Calculated properties

formula & space group & case & experimental value & functional & calculated band gap [eV] \\
\hline
Na5SrCaP3 & I-4m2 & - & - & revPBE+D3(BJ) & 0.73 \\
HfZr2CN2 & I4mm & +2.4% biaxial strain in the (001) plane & - & r²SCAN & 0.00 \\
2H-SiC & P63mc & +0.5% uniaxial strain along [0001] & unstrained SiC (2H, P63mc): band gap 3.3 eV & GW (G0W0 from PBE) & 3.09 \\
CdZnTe2 & P-4m2 & - & - & HSE06@PBE & 1.45 \\
ordered Al0.25In0.5Ga0.25N & Cm & - & - & PBE0@PBE & 2.33 \\
LiNbO2S & Cc & - & - & HSE06@PBE & 1.86 \\
wurtzite AlAs & - & +3.6% biaxial strain in (10-10), no Poisson relaxation & unstrained AlAs (zincblende, F-43m): band gap 2.15 eV (298 K) & HSE06@PBE & 1.97 \\
Ni6GaSn & P-6m2 & +1.2% biaxial strain in the (0001) plane & - & LDA & 0.00 \\
SrCuSb & F-43m & - & - & r²SCAN & 0.21 \\
CdTiAs2 & R3m & - & - & GGA-PBEsol & 0.30 \\
Sc2CuGa8 & P4/mmm & - & - & GGA-PBEsol & 0.00 \\
YInGa2Al2P6 & Cm & - & - & LDA & 1.16 \\
ordered SnGeSe1.5Te1.5 & Cm & keeping the Pb2Ge2Se3Te3 lattice & - & LDA & 0.00 \\
MgZnO2 & P4/mmm & +3% uniaxial strain along [110] & Mg0.5Zn0.5O (alloy): band gap 4.5 eV (film, metastable solid solution) & GW (G0W0 from PBEsol) & 3.32 \\
ordered GaP0.8Sb0.1As0.1 & Pm & - & - & HSE03 & 0.96 \\
Ga2Al2SiO8 & Cm & +1.5% biaxial strain in (001), no Poisson relaxation & - & GGA-PBEsol & 3.09 \\